| formula | space group | theory | calculated E_g (direct) [eV] |
|---|---|---|---|
| GeI4K2 | I4/mmm | WC | 0.817 |